First-principles data

| compound | system | theory | remark | transition-state energy relative to the neutral passivated site and a hole at the Si0.5Ge0.5 valence-band maximum [eV] | ΔE_FS vs. neutral passivated site and a hole at the Si0.5Ge0.5 valence band maximum [eV] |
|---|---|---|---|---|---|
| three-coordinated Si bonded to one Ge, one O and one Si near the interface of HfO2/SiO2 on Si0.5Ge0.5(001) biaxially strained to Si | 0.4 Å into the Si0.5Ge0.5 from interface 4, the lower (001) face of Si0.5Ge0.5 against SiO2, total charge +1, reaction: Si-H → bare Si + H in a nearby bond | HSE | one path at one site in one model; this method missed its lab check | 3.00 | 2.12 |